{"formula": "BaNi2As2", "sg": "C2/m", "xc": "GGA-PBEsol", "formation energy [eV atom⁻¹]": -0.68}
{"formula": "(100)-oriented tetragonal NiZnAl₄ surface", "sg": "I422", "case": "film thickness 9.1 Å", "xc": "r²SCAN", "remark": "doubtful: it includes the strain energy of another functional's geometry", "γ_surf [J m⁻²]": 1.18}
{"formula": "trigonal CoNi₂", "sg": "P-3m1", "xc": "GGA-PBEsol", "remark": "without LO-TO splitting", "highest optical phonon frequency at Γ [1/cm]": 282}
{"formula": "cubic potassium hexafluorobismuthate(V) (KBiF₆)", "sg": "Ia-3", "case": "neutral missing Bi atom (v_Bi), 32-atom supercell", "xc": "GGA-PBE", "average nearest-neighbor outward relaxation at the defect site [Å]": -0.470, "maximum host-atom displacement [Å]": 1.263}
{"formula": "trigonal SnSi₂CGe₂", "sg": "P3m1", "xc": "r²SCAN", "theoretical occupied-unoccupied gap [eV]": 0.000}
{"formula": "(110)-oriented rock-salt sodium iodide surface", "case": "film thickness 9.0 Å", "xc": "PBE+D3(BJ)", "E_vac − E_CBM [eV]": 2.38, "measured": "NaI (Fm-3m): electron affinity = 1.5 eV"}
{"formula": "cubic molybdenum monocarbide (MoC)", "sg": "F-43m", "case": "(110) facet, film thickness 8.2 Å", "xc": "GGA-PBE", "workfunction [eV]": 4.88, "measured": "MoC (phase not stated): work function = 3.8 eV"}
{"formula": "Hf4S2Se3Te3", "sg": "P3m1", "case": "Ta substituting for Hf (site 3 of 4), 1 in 12", "xc": "PBE+D3(BJ)", "substitutional energy [eV]": 1.76}